First-principles data

rSCAN gives Hf2Zr2TiN5 [R-3m] an electronic density of states near the Fermi level (within about 0.2 eV) of 0.366 states/eV per atom.

SCAN predicts that IrAg2Ni [Pmm2] (external pressure of 12 GPa) has an electronic density of states near the Fermi level (within about 0.2 eV) of 0.815 states/eV per atom.

rSCAN gives auricupride (AuCu3) (biaxially strained by +1.6% in the (001) plane) an electronic density of states near the Fermi level (within about 0.2 eV) of 0.267 states/eV per atom.

PBE gives TiCoPtAl [P4mm] an electronic density of states near the Fermi level (within about 0.2 eV) of 0.874 states/eV per atom and an avg. Fermi velocity vF of 2.816 10⁵ m/s.